formula; symmetry; measured; functional; result
Mg2AlO2(BO3); Pbam; -; r2SCAN; "mass density 3.44 g cm⁻³; energy relative to competing phases 2 meV per atom; atomisation energy per atom 6.07 eV per atom"
PdPtSb2; P-3m1; -; r2SCAN; "mass density 10.87 g cm⁻³; energy relative to competing phases 35 meV per atom; atomisation energy per atom 4.15 eV per atom; electronic DOS g(E_F) 0.48 per eV per atom"
KNi12B6; #166; -; r2SCAN; "mass density 6.97 g cm⁻³; energy relative to competing phases 40 meV per atom; atomisation energy per atom 5.17 eV per atom; electronic DOS g(E_F) 0.45 per eV per atom"
potassium chloropalladite; #123; density 2.67 g/cm³ (298 K); r2SCAN+rVV10; "mass density 2.76 g cm⁻³; energy relative to competing phases -47 meV per atom; atomisation energy per atom 3.31 eV per atom"